Simulation summary

crystal  symmetry  method  remark  excess enthalpy over a mechanical mixture of R3m CsIO$_{3}$ and R3m CsIS$_{3}$ [meV/atom]
CsISO$_{2}$  #8  LDA  doubtful: it includes the strain energy of another functional's geometry  92.27